Computed values

crystal, symmetry, theory, result
Cu5Al25TeS39, P1, r2SCAN+rVV10, density ρ 2.76 g/cm³; energy relative to the most stable decomposition products 45 meV per atom; cohesive energy of the solid 4.51 eV per atom
Ag2SnF6, P-31m, r2SCAN+rVV10, density ρ 5.52 g/cm³; energy relative to the most stable decomposition products -36 meV per atom; cohesive energy of the solid 3.73 eV per atom
Nb3N2, I4/mmm, r2SCAN, density ρ 8.31 g/cm³; energy relative to the most stable decomposition products 119 meV per atom; cohesive energy of the solid 6.82 eV per atom; electronic DOS g(E_F) 0.45 per eV per atom
Ca2Mn2N3, C2/m, r2SCAN, density ρ 4.14 g/cm³; energy relative to the most stable decomposition products 10 meV per atom; cohesive energy of the solid 4.47 eV per atom; electronic DOS g(E_F) 0.13 per eV per atom